crystal, symmetry, case, measured, theory, calculated band gap [eV]
tetragonal W2MnFe, "P4/mmm, tetragonal", lattice fixed to that of V2MnFe, -, DFT (PBE), 0.00
LiAuSb, P4222, -, -, DFT (PBEsol), 0.00
cubic LiOsSi2O6, "Fm-3m, cubic", -, -, DFT (PBE), 0.00
trigonal PbZnS2, "P3m1, trigonal", -, -, rev-vdW-DF2, 0.73
trigonal SnWS3Se, "P3m1, trigonal", biaxially strained by +1% in the (0001) plane, -, DFT-LDA, 0.00
trigonal Mg2CdZn3O6, "P3m1, trigonal", biaxially strained by +2% in the (0001) plane, -, HSE06@PBE, 1.95
tetragonal CaTiO2S, "P4/mmm, tetragonal", -, -, DFT (PBEsol), 0.78
monoclinic TiPtIr2Si4, "Pm, monoclinic", -3% [001] uniaxial strain, -, DFT (PBEsol), 0.00
orthorhombic ordered Ge1.5Si1.5N4, "Imm2, orthorhombic", +1.5% [100] uniaxial strain, -, PBE0@PBE, 3.89
silicon-XII, -, -0.5% [0001] uniaxial strain, "unstrained Si (phase not stated): band gap 1.1 eV (indirect, bulk)", WC, 0.00
HfZr2TiN4, Pmm2, "+2% biaxial strain in the (001) plane, other dimensions held", -, r2SCAN meta-GGA, 0.00
Al3PAs2, I-4m2, -2.25% uniaxial strain along [100], -, r2SCAN meta-GGA, 1.60
rhombohedral Hf2ZrS6, "R-3, rhombohedral", "+2% biaxial strain in (0001), no Poisson relaxation", -, DFT-LDA, 0.78
orthorhombic Pb3ZrTi2O9, "Pmm2, orthorhombic", "+1.5% strain along [100], no Poisson relaxation", -, DFT (PBEsol), 2.03
tetragonal cadmium orthosilicate, "I4/mmm, tetragonal", -, -, r2SCAN meta-GGA, 0.97
monoclinic In2GaAlN4, "Cm, monoclinic", -, -, PBE0, 2.32
rhombohedral Li16Ta2N8O, "R-3, rhombohedral", -, -, HSE06@PBE, 4.49
hexagonal LuTi5, "P6/mmm, hexagonal", -, -, DFT (PBE), 0.00
argutite (germania), -, biaxially strained by -1% in the (100) plane, "unstrained GeO2 (rutile, P42/mnm): band gap 4.6 eV", GW (G₀W₀@PBE), 3.30
monoclinic InGaSe3, "Cm, monoclinic", -, -, HSE06@PBE, 0.92
tetragonal SrAl2ZrO6, "P4/mmm, tetragonal", -, -, PBE0@PBE, 4.34
orthorhombic NbZrTi2Si4, "Pmmm, orthorhombic", -, -, r2SCAN meta-GGA, 0.00
trigonal GePb2C3, "P3m1, trigonal", -, -, DFT-LDA, 0.00
tetragonal AuBiO2, "P4mm, tetragonal", -, -, HSE06 hybrid DFT, 0.00